DFT results

Within DFT-r2SCAN, PbGe11O16 (No. 21) is found to have an average volume per atom of 13.8 A^3/atom.
Within MACE-MPA-0+D3(BJ) (machine-learned potential), ordered SrS0.25Te0.125Se0.625 (No. 71) is found to have an average volume per atom of 30.0 A^3/atom.
Within MACE-MPA-0 (machine-learned potential), CuMnBiSe3 (No. 11) (remark: not the ground state) is found to have an average volume per atom of 23.2 A^3/atom.
Mn5Co6Si (No. 71) was studied in DFT-r2SCAN, where its average volume per atom equals 11.3 A^3/atom.
Within DFT-PBEsol, ordered In0.2Ga0.8As0.4Sb0.6 (No. 160) is found to have an average volume per atom of 27.3 A^3/atom.
ScRhTe (F-43m) was studied in DFT-PBEsol, where its average volume per atom equals 20.3 A^3/atom.
ordered Cd0.8Zn0.2S0.8Se0.2 (No. 44) was studied in DFT-PBEsol, where its average volume per atom equals 24.1 A^3/atom.
ordered Ba0.5Sr0.5O (No. 123) was studied in DFT-HSE06, where its average volume per atom equals 19.3 A^3/atom.